Computed values

tetragonal NbSn (I4/mmm, tetragonal), +0.8% uniaxial strain along [001]
functional: DFT-PBEsol
density of states within about 0.2 eV of the Fermi level: 0.764 states/eV per atom
mean Fermi velocity: 3.626 10⁵ m/s
energy relative to the unstrained cell: 0.684 meV/atom
uniaxial stress, positive in tension: 1.376 GPa

tetragonal Sc2Sn (P4/nmm, tetragonal)
functional: DFT (LDA)
density of states within about 0.2 eV of the Fermi level: 0.908 states/eV per atom